r2SCAN meta-GGA gives monoclinic intermetallic Zr<sub>2</sub>AgGa<sub>2</sub> (C2/m) a number of electrons in occupied 4p states per Ga atom of 2.6 and an E<sub>F</sub>-referenced center of mass of the occupied Ga 4p partial DOS of -2.54 eV.

r2SCAN meta-GGA gives trigonal intermetallic LaPt<sub>2</sub>ZnGa<sub>2</sub> (P-3m1) a number of electrons in occupied 3d states per Zn atom of 10, an E<sub>F</sub>-referenced center of mass of the occupied Zn 3d partial DOS of -7.75 eV, a number of electrons in occupied 4s states per Ga atom of 1.3, an E<sub>F</sub>-referenced center of mass of the occupied Ga 4s partial DOS of -6.98 eV, a number of electrons in occupied 4p states per Ga atom of 2.4 and an E<sub>F</sub>-referenced center of mass of the occupied Ga 4p partial DOS of -3.49 eV.